LaScBr4Cl2 [Pm] by r²SCAN+D3(BJ) (remark: doubtful: the cell and its end members may not have kept one structure) -> alloy formation enthalpy from the Pm parent compounds LaBr$_2$Cl and ScBr$_2$Cl 74.15 meV atom⁻¹